Simulation summary

GaZrSc2 (Pnma, orthorhombic) by r2SCAN meta-GGA -> total magnetic moment per atom 0.00 μB/atom